DFT results

crystal; system; functional; remark; minimum interatomic distance between Cl of the adsorbed molecule and H of the inhibitor layer [Å]; precursor Mo height relative to the top of the undisturbed layer (highest heavy atom) [Å]; Q_Bader(adsorbate) [e]
amorphous SiO2 with 4.1 OH per nm²; "MoOCl4 adsorbed on a full inhibitor layer of (dimethylamino)trimethylsilane (bound by SiMe3(NMe2) + H* → SiC3H9* + C2H7N; 2.8 per nm²), less one molecule per cell,, 1.45 nm² cell"; r2SCAN+rVV10; "one patch of a glass that a learned potential made; the slab has a lower form"; 2.75; 0.5; -0.01